Calculated properties

Formula & Space group & Case & Method & Enthalpy of formation [eV atom⁻¹] & measured \\
\hline
cadmium polonide (CdPo) & P4$_{2}$/mnm, no. 136 & - & r²SCAN & -0.32 & - \\
thallium tantalum fluoride (TlTaF$_{6}$) & R$\bar{3}$, no. 148 & - & r²SCAN & -3.20 & - \\
NbTe2Se & P21/m & - & r²SCAN+rVV10 & -0.51 & - \\
intermetallic Sc$_{2}$TiTc$_{3}$ & P$\bar{3}$m1, no. 164 & - & GGA-PBEsol & -0.16 & - \\
lithium silicide (Li$_{7}$Si$_{2}$) & P$\bar{3}$m1, no. 164 & - & r²SCAN & -0.24 & - \\
K4Ag2O & I4/mmm & - & r²SCAN+rVV10 & -0.38 & - \\
thallium barium niobium oxide (TlBa$_{2}$NbO$_{6}$) & Fm$\bar{3}$m, no. 225 & - & HSE & -2.40 & - \\
intermetallic Ag$_{2}$Cd & Cmcm, no. 63 & - & r²SCAN & -0.06 & - \\
MgCaGeO$_{4}$ & Pnma, no. 62 & - & r²SCAN+rVV10 & -2.73 & - \\
MoTe$_{4}$I & P$\bar{1}$, no. 2 & - & rev-vdW-DF2 & -0.17 & - \\
Li$_{5}$NBr$_{2}$ & P4/mmm, no. 123 & - & r²SCAN+rVV10 & -0.97 & - \\
thorium tetrachloride (ThCl$_{4}$) & I4$_{1}$/a, no. 88 & - & r²SCAN+D4 & -2.58 & formation enthalpy = -1186.8 kJ/mol (tetragonal, 298 K) \\
LaCo2H6 & P6/mmm & no spin & r²SCAN & -0.30 & - \\
orthorhombic rubidium perchlorate & - & - & r²SCAN & -0.73 & formation enthalpy = -437.19 kJ/mol, or -0.7552 eV/atom (298 K) \\
ZnNaBN$_{2}$ & I$\bar{4}$m2, no. 119 & - & HSE & -0.32 & - \\
barium tantalum niobium oxide (BaTaNbO$_{6}$) & P$\bar{3}$, no. 147 & - & GGA-PBEsol & -2.99 & - \\
calcium zinc phosphide (CaZn$_{2}$P$_{2}$) & P$\bar{3}$m1, no. 164 & - & HSE & -0.81 & - \\
strontium perrhenate (SrRe$_{2}$O$_{8}$) & P4/nnc, no. 126 & - & r²SCAN & -2.20 & - \\
Ca3Y6Cu5Si5 & P-6m2 & - & GGA-PBEsol & -0.54 & - \\
manganese iodide (MnI$_{2}$) & I$\bar{4}$2d, no. 122 & - & r²SCAN+rVV10 & -0.77 & MnI2 (P-3m1): formation enthalpy = -0.857 eV/atom (298 K) \\
rocksalt silver chloride & - & - & vdW-DF-cx & -0.49 & formation enthalpy = -127 kJ/mol (298.15 K) \\
tetraphosphorus pentasulfide (P$_{4}$S$_{5}$) & P2$_{1}$/m, no. 11 & - & r²SCAN+rVV10 & -0.18 & P4S5 (P21): formation enthalpy = -72.8 kcal/mol, or -0.351 eV/atom (298 K) \\
rhenium aluminum silicide (ReAlSi) & Pnma, no. 62 & - & r²SCAN & -0.48 & - \\
lithium mercury oxide (LiHgO) & C2/m, no. 12 & - & rev-vdW-DF2 & -1.08 & - \\
WK$_{3}$O$_{3}$F$_{3}$ & R3, no. 146 & - & r²SCAN+rVV10 & -2.79 & - \\
intermetallic LiIn$_{2}$ & P$\bar{3}$m1, no. 164 & - & r²SCAN & -0.19 & - \\
α-dibasic lead sulfate & - & - & r²SCAN+rVV10 & -1.50 & formation enthalpy = -334.4 kcal/mol (298 K) \\
Sr2GaSiC6 & P-6m2 & - & r²SCAN & -0.25 & - \\
tantalum vanadium nitride (Ta$_{2}$VN$_{3}$) & P$\bar{6}$2m, no. 189 & - & r²SCAN & -1.31 & - \\
bismuth niobium sulfide (BiNb$_{6}$S$_{8}$) & P$\bar{3}$, no. 147 & - & r²SCAN+rVV10 & -1.16 & - \\
manganese iron cobalt silicide (MnFeCoSi) & F$\bar{4}$3m, no. 216 & - & r²SCAN+rVV10 & -0.33 & - \\
intermetallic NiCd$_{2}$ & P4/mmm, no. 123 & - & r²SCAN & -0.01 & - \\